1. amorphous WO3, reaction W-O + HCl → W-Cl + H-O of one molecule with one W-O bond, at one 1.76 Å bond picked for a low product, with the attacked W bonded to 5 O, and the leaving O to 2 W at an angle of 126° to the bond, in the product: r2SCAN+rVV10 (remark: a learned potential made the glass; its cells are open ones, with large voids; the molecule splits at another bond first) Bader effective charge of the W being attacked 2.95 e, Bader charge on the leaving O atom -1.32 e, Bader charge q of the Cl from the incoming molecule -0.51 e, QTAIM charge of the transferred H atom 0.64 e